Computed values

ZnIn$_2$SnO$_6$ (zinc indium tin oxide) (#146) was studied in r²SCANh, where its high-frequency dielectric constant equals 4.10, its lowest optical phonon frequency at Γ equals 116 cm-1 and its frequency of the highest optical mode at the Γ point (LO–TO splitting included) equals 669 cm-1. CaC2-type barium dioxide was studied in r²SCANh, where its high-frequency dielectric constant equals 3.25, its lowest optical phonon frequency at Γ equals 172 cm-1 and its frequency of the highest optical mode at the Γ point (LO–TO splitting included) equals 936 cm-1. Gd$_2$W$_4$O$_{15}$ (gadolinium tungsten oxide) (#14) was studied in HSE06, on the structure from r²SCAN+U+rVV10, where its high-frequency dielectric constant equals 3.23. In$_3$GaO$_6$ (indium gallium oxide) (#148) was studied in r2SCAN, where its high-frequency dielectric constant equals 4.24, its lowest optical phonon frequency at Γ equals 104 cm-1 and its frequency of the highest optical mode at the Γ point (LO–TO splitting included) equals 671 cm-1. Mg$_3$ZnO$_4$ (magnesium zinc oxide) (#8) was studied in r2SCAN, where its high-frequency dielectric constant equals 3.09. Within HSEsol, Ba$_2$OTe (#129) is found to have a high-frequency dielectric constant of 4.36, a lowest optical phonon frequency at Γ of 17 cm-1 and a frequency of the highest optical mode at the Γ point (LO–TO splitting included) of 347 cm-1. Within r²SCANh, InGa3O6 (Cm) is found to have a high-frequency dielectric constant of 3.68, a lowest optical phonon frequency at Γ of 97 cm-1 and a frequency of the highest optical mode at the Γ point (LO–TO splitting included) of 827 cm-1. Ti3GeO8 (P2/m) was studied in r²SCANh, where its high-frequency dielectric constant equals 5.65, its lowest optical phonon frequency at Γ equals 87 cm-1 and its frequency of the highest optical mode at the Γ point (LO–TO splitting included) equals 845 cm-1. Within HSE06, on the structure from r²SCAN+U, Ni2GeO4 (Fd-3m) is found to have a high-frequency dielectric constant of 4.12. Rb$_2$Ta$_4$O$_{11}$ (rubidium tantalum oxide) (#167) was studied in r²SCANh, where its high-frequency dielectric constant equals 4.73, its lowest optical phonon frequency at Γ equals 66 cm-1 and its frequency of the highest optical mode at the Γ point (LO–TO splitting included) equals 913 cm-1. Within HSE06, on the structure from r²SCAN+U+rVV10, MoO(PO$_4$) (#85) is found to have a high-frequency dielectric constant of 3.84. Hf$_2$TiO$_6$ (hafnium titanium oxide) (#14) was studied in r²SCAN0, where its high-frequency dielectric constant equals 4.48, its lowest optical phonon frequency at Γ equals 39 cm-1 and its frequency of the highest optical mode at the Γ point (LO–TO splitting included) equals 873 cm-1. ZnBeTe2 (P-4m2) was studied in HSEsol, where its high-frequency dielectric constant equals 7.18, its lowest optical phonon frequency at Γ equals 77 cm-1 and its frequency of the highest optical mode at the Γ point (LO–TO splitting included) equals 497 cm-1. Fe$_{11}$O$_{12}$ (iron oxide) (#2) was studied in HSE06, on the structure from r²SCAN+U, where its high-frequency dielectric constant equals 5.71. Within B3LYP, cubic BZO is found to have a high-frequency dielectric constant of 4.21, a lowest optical phonon frequency at Γ of 98 cm-1 and a frequency of the highest optical mode at the Γ point (LO–TO splitting included) of 677 cm-1. Measurements on BaZrO3 (Pm-3m) find an electronic permittivity of 4. Within HSE06, monoclinic GaAlO$_3$ (#12) is found to have a high-frequency dielectric constant of 3.24, a lowest optical phonon frequency at Γ of 122 cm-1 and a frequency of the highest optical mode at the Γ point (LO–TO splitting included) of 857 cm-1. Within r²SCANh, tetragonal caesium azide is found to have a high-frequency dielectric constant of 2.51, a lowest optical phonon frequency at Γ of 46 cm-1 and a frequency of the highest optical mode at the Γ point (LO–TO splitting included) of 2174 cm-1. Within r²SCANh, Mg$_2$ZrO$_4$ (magnesium zirconium oxide) (#91) is found to have a high-frequency dielectric constant of 3.32, a lowest optical phonon frequency at Γ of 110 cm-1 and a frequency of the highest optical mode at the Γ point (LO–TO splitting included) of 746 cm-1. Within PBEsol+U, TiV$_{15}$O$_{24}$ (titanium vanadium oxide) (#1) is found to have a high-frequency dielectric constant of 11.56, a lowest optical phonon frequency at Γ of 120 cm-1, a frequency of the highest optical mode at the Γ point (LO–TO splitting included) of 657 cm-1, an ω$_{min}$ of the polar optical modes of 120 cm-1 and a static birefringence of 1.67. Within HSE06, on the structure from r²SCAN+U, tetragonal spinel copper(II) chromite is found to have a high-frequency dielectric constant of 5.36. Ba$_2$VSi$_2$O$_8$ (#100) was studied in HSE06, on the structure from r²SCAN+U, where its high-frequency dielectric constant equals 3.03. Sr$_2$Sb$_2$O$_7$ (strontium pyroantimonate) (#74) was studied in r2SCAN, where its high-frequency dielectric constant equals 3.70, its lowest optical phonon frequency at Γ equals 60 cm-1, its frequency of the highest optical mode at the Γ point (LO–TO splitting included) equals 776 cm-1 and its average frequency ω$_{avg}$ of the polar lattice vibrations equals 133 cm-1. Within HSEsol, chalcopyrite-type ZGP is found to have a high-frequency dielectric constant of 9.75, a lowest optical phonon frequency at Γ of 100 cm-1 and a frequency of the highest optical mode at the Γ point (LO–TO splitting included) of 419 cm-1. In the lab, it shows an electronic permittivity of 10.07 (chalcopyrite). FeSi-type RuGe was studied in r²SCAN0, where its high-frequency dielectric constant equals 19.80, its lowest optical phonon frequency at Γ equals 136 cm-1 and its frequency of the highest optical mode at the Γ point (LO–TO splitting included) equals 352 cm-1. Within HSE06, on the structure from r²SCAN, K$_3$V$_3$O$_8$ (potassium vanadium oxide) (#164) is found to have a high-frequency dielectric constant of 3.62. hexagonal gadolinium indate was studied in HSE06, on the structure from r²SCAN, where its high-frequency dielectric constant equals 3.90. Within r²SCANh, wurtz-stannite Li$_2$CdGeS$_4$ is found to have a high-frequency dielectric constant of 4.39, a lowest optical phonon frequency at Γ of 49 cm-1 and a frequency of the highest optical mode at the Γ point (LO–TO splitting included) of 444 cm-1. TiSn$_7$O$_{16}$ (titanium tin oxide) (#71) was studied in HSE06, where its high-frequency dielectric constant equals 4.10, its lowest optical phonon frequency at Γ equals 100 cm-1 and its frequency of the highest optical mode at the Γ point (LO–TO splitting included) equals 783 cm-1. orthorhombic indium orthovanadate was studied in HSE06, where its high-frequency dielectric constant equals 3.64, its lowest optical phonon frequency at Γ equals 110 cm-1 and its frequency of the highest optical mode at the Γ point (LO–TO splitting included) equals 1048 cm-1. ScAsO4 (I41/a) was studied in r2SCAN, where its high-frequency dielectric constant equals 4.24, its lowest optical phonon frequency at Γ equals 185 cm-1, its frequency of the highest optical mode at the Γ point (LO–TO splitting included) equals 890 cm-1 and its average frequency ω$_{avg}$ of the polar lattice vibrations equals 275 cm-1. Within r²SCAN0, SrCaO$_2$ (strontium calcium oxide) (#123) is found to have a high-frequency dielectric constant of 3.23, a lowest optical phonon frequency at Γ of 163 cm-1 and a frequency of the highest optical mode at the Γ point (LO–TO splitting included) of 547 cm-1. Within HSE06, ScInS3 (Cmc21) is found to have a high-frequency dielectric constant of 5.16, a lowest optical phonon frequency at Γ of 44 cm-1 and a frequency of the highest optical mode at the Γ point (LO–TO splitting included) of 407 cm-1.